Calculated properties

We ran rev-vdW-DF2 on WMoTe4 in Pmmn (remark: doubtful) and found that its hole eff. mass (directional harmonic avg.) is 1.487 m0.

We ran PBE on Al2 As8 Ga5 In1 in #6 and found that its hole eff. mass (directional harmonic avg.) is 0.118 m0.

We ran LAK on Cd6 S1 Se1 Te4 in #8 and found that its hole eff. mass (directional harmonic avg.) is 0.251 m0.

When Br6 Cs1 K2 Rb3 in #65 is calculated with PBE (remark: doubtful), the hole eff. mass (directional harmonic avg.) is 1.302 m0.

When Br1 Cs2 I1 in #123 is calculated with WC (remark: doubtful), the hole eff. mass (directional harmonic avg.) is 1.207 m0.

When Ba2 O12 Pb1 Sn1 Zr4 in #38 is calculated with WC (remark: doubtful), the hole eff. mass (directional harmonic avg.) is 1.157 m0.

We ran PBE on Al4 B1 Ga1 In2 N8 in #8 and found that its hole eff. mass (directional harmonic avg.) is 0.744 m0.

We ran PBE on Li2NbBiO6 in R-3 and found that its hole eff. mass (directional harmonic avg.) is 2.230 m0, its G_Hill is 74.20 GPa, its Hill-averaged Young's modulus is 184.2 GPa, its elastic stiffness c11 is 217.2 GPa and its elastic stiffness c12 is 53.08 GPa.

When Ag1 Cs1 F6 Ga1 K1 in #216 is calculated with WC (remark: doubtful), the hole eff. mass (directional harmonic avg.) is 2.153 m0.

When Al1 As2 Ga1 In1 Sb1 in #5 is calculated with r2SCAN+D3(BJ), the hole eff. mass (directional harmonic avg.) is 0.114 m0.

When a two-dimensional crystal of Bi1 Sb1 Se2 Te1 in #160 (layer count 1) is calculated with PBE+D3(BJ), the hole eff. mass (directional harmonic avg.) is 0.469 m0.

We ran r2SCAN on Ge1 N4 Sn2 in #11 (remark: doubtful) and found that its hole eff. mass (directional harmonic avg.) is 5.126 m0.